Compound & Symmetry & Case & Theory & Remark & Result \\
\hline
BaHfN$_{2}$ & P4/nmm, no. 129 & - & HSE06 & - & formation energy -1.40 eV atom⁻¹ \\
CdIn$_{2}$GeAs$_{4}$ & I$\bar{4}$2m, no. 121 & - & r2SCAN & - & computed direct band gap 0.06 eV \\
K$_{2}$Zn$_{3}$SiAs$_{4}$ & C222, no. 21 & - & HSE06 & - & computed bandgap energy 1.02 eV \\
SrCu$_{6}$Si$_{2}$ & P4/mmm, no. 123 & (113) slab & r2SCAN & - & surface energy per unit area 1.28 J/m² \\
Na$_{3}$AlSe$_{3}$ & P2$_{1}$/c, no. 14 & - & r2SCAN & - & r2SCAN high-frequency relative permittivity 3.95 \\
InGa2Te3 & C2/m & - & r2SCAN+rVV10 & - & theoretical density 5.44 g/cm^3; E$_{compound}$ − E$_{competing}$ phases 17 meV per atom; E$_{coh}$ 3.09 eV atom⁻¹ \\
LiSrAs & Pnma, no. 62 & - & r2SCAN & - & bulk elastic modulus 42 GPa \\
Ce$_{3}$Au$_{6}$Sn$_{5}$ & Pmmn, no. 59 & - & r2SCAN+rVV10 & the magnetic order is undecided & net spin moment 0.08 μB/atom \\